Computed values

Within PBEsol, NbAlC [P4/nmm] is found to have a lowest zone-centre optic mode frequency (negative when imaginary) of 123.8 cm⁻¹.
Within HSE06, a neutral titanium monovacancy (8-fold site) in Ti₅Rh₃ [#193] (32-atom cell) is found to have a density of states N(E) averaged over approximately E_F ± 0.4 eV of 0.769 states/eV per atom.
The (010) surface of HfZr4CN4 [Imm2] (9.1 Å film) was studied in r²SCAN+SOC, where its E_vac − E_F equals 2.19 eV.
Within r2SCAN, a sheet of P2S3 [Pmn21] (4 layers) is found to have a VBM depth below vacuum of 6.28 eV.
K₂LiRhH₆ [#225] was studied in HSE06, where its electron effective mass equals 0.60 m0.
Mn₃Sb₂ [#166] was studied in vdW-DF-cx+SOC, where its magnetization M equals 1.19 μ_B/atom.
Cu₄Zn₂SnGeSeS₃Te₄ [#8] was studied in r2SCAN, where its Sn–neighbour distance averaged over the 4 closest atoms equals 2.634 Å and its Ge–neighbour distance averaged over the 4 closest atoms equals 2.483 Å.
The (110) surface of HfNi2Ga [Fm-3m] (4.2 Å film) was studied in r2SCAN, where its surface energy per unit area equals 1.80 J/m².